When interstitial hydrogen atom at the Frank partial dislocation bounding an extrinsic stacking fault in cubic Si in Fd-3m (Burgers vector 1/3⟨111⟩, line along ⟨110⟩, fault plane (111), core structure: 5/7 ring, with every atom fourfold, one defect per 15.4 Å of line) is calculated with dielectric-dependent r2SCAN hybrid on r2SCAN geometries (remark: the same calculation in r2SCAN missed its lab check), the defect–dislocation interaction energy at E_F = E_g/2 above the VBM, attraction counted as positive, charge 0 at the core and +1 in bulk is 0.82 eV.